Computed values

According to r2SCAN meta-GGA, MgFeSn4 [I4/mcm] has a calculated Eg of 0.00 eV.

According to r²SCAN+rVV10, Li3AsO4·8H2O [P1] has a ΔE(VB1–VB2) of 0.01 eV.

At the r2SCAN meta-GGA level, La2Mg4CuAg [Amm2] shows an interband part of Im ε(ω) at a photon energy of 0.5 eV of 55, an interband part of Im ε(ω) at a photon energy of 0.75 eV of 47, an interband part of Im ε(ω) at a photon energy of 1 eV of 33, an interband part of Im ε(ω) at a photon energy of 1.25 eV of 31, an interband part of Im ε(ω) at a photon energy of 1.5 eV of 37 and an interband part of Im ε(ω) at a photon energy of 2 eV of 21.

According to r2SCAN meta-GGA, HfNiZn2 [Cmcm] has a V/N of 14.8 A^3/atom.

According to r2SCAN meta-GGA, Nb3MoGa2C2 [P3m1] has a Bader partial charge averaged over Nb sites of 1.27 e, a Bader partial charge averaged over Mo sites of 0.87 e, a Bader partial charge averaged over Ga sites of -0.58 e and a Bader partial charge averaged over C sites of -1.76 e.

According to r2SCAN meta-GGA, SrCuScSe2S [Cmcm] has a stiffness coefficient c44 of 27.5 GPa, a stiffness coefficient c55 of 36.9 GPa and a stiffness coefficient c66 of 45.8 GPa.

According to r²SCAN shifted to the HSE06 gap, TbZn2PN4 [I-42m] has an ordinary refractive index at 589 nm of 2.46 and a refractive index along the c axis at 589 nm of 2.35.

At the r2SCAN meta-GGA level, V4Mn3Co [Pmmm] shows an average interband ε₂ between 800 and 2500 nm of 38.

According to r²SCAN+rVV10, Ba6IrAu [C2/m] has a Bader partial charge averaged over Ba sites of 0.63 e, a Bader partial charge averaged over Ir sites of -2.16 e and a Bader partial charge averaged over Au sites of -1.62 e.

According to r2SCAN meta-GGA, Na2MnScS4 [P2/m] has a Mn–S nearest-neighbor distance of 2.43 Å, a Sc–S nearest-neighbor distance of 2.55 Å and a Na–S nearest-neighbor distance of 2.79 Å.

According to HSE06 hybrid DFT, FrNa2Cu3P2 [R-3m] has a calculated Eg of 1.16 eV.

At the r2SCAN meta-GGA level, Sr7Nb6O21 [R-3] shows a bare conduction-electron plasma energy Ep of 1.84 eV, an unscreened plasma energy (minimum over polarisation directions) of 0.04 eV, a lowest-energy plasmon of 1.35 eV, a transparency window width above the plasmon energy of 3.02 eV, a solar absorptance αs (opaque) of 71 % and a luminous transmittance of a 10 nm thick film of 97 %.